Computed values

At the RPBE//r2SCAN+rVV10 level, the removal of one surface atom as Al(g) on I/Al(110) with 13.3 I atoms nm⁻² adsorbed on the originally clean surface (0.90 nm² cell) (remark: not checked against measurements; a rebuilt layer, which a real surface needn't reach; an upper bound) shows a removal energy (at the easiest site found, with any ligands taken from the surface) of 1.57 eV. At the RPBE//r2SCAN+rVV10 level, the removal of one surface atom as TiF(g) on initially bare TiN(100), after adsorbing 16.8 F per nm² (0.71 nm² cell) (remark: not checked against measurements; a rebuilt layer, which a real surface needn't reach; an upper bound; the slab may be too thin) shows a removal energy (at the easiest site found, with any ligands taken from the surface) of 6.59 eV.